Computed values

crystal & system & functional & r(Mo···Cl) of the scissile bond in the transition structure [Å] & magnitude of the imaginary frequency at the transition state in the rigid-slab approximation [cm^-1] & net Bader charge of the adsorbate at the transition state [e] & ZPE correction to Ea,fwd [eV] \\
\hline
the reaction MoCp2Cl2* → MoCp2Cl* + Cl* on Mo(110) precovered with 11.4 Si per nm² & 1.75 nm² cell & rev-vdW-DF2 & 3.17 & 46 & -0.29 & -0.03 \\